Calculated properties

According to r2SCAN+rVV10, CrS (chromium(II) sulfide) [P63/mmc, No. 194] (remark: not the ground state) has a density of states within about 0.2 eV of the Fermi level of 0.420 states/eV per atom, a mean Fermi velocity of 2.889 10⁵ m/s, a spin polarisation near the Fermi level of 70.46 % and a largest spin moment on one atom of 3.813 μB. As measured, CrS (monoclinic, C2/c) has an ordered moment of 3.4 μB (for Cr, neutron diffraction).